First-principles data

Within r2SCAN ΔSCF on r2SCAN+rVV10 geometries, a surface Zn atom (bonded to H and 3 O; 1.1 Å below the adsorbate-free surface's top heavy atom) beside intact adsorbed SiH4 on hydroxylated wurtzite ZnO(0001), with 5.6 bridging OH per nm² (coverage 0.92 per nm²) (remark: its lab check passed, but had no case like this; the slab has an unscreened polarization field; the slab's own field lowers the top's lines by roughly 0.2 eV against the substrate's; its calibration, in a metal, may not carry over; at best metastable, as a reacted form is lower; a bond of the surface opens) is found to have a Zn 2p3/2 BE (vs. E_vac of the adsorbate-free surface, one-point calibration to experiment) of 1024.26 eV.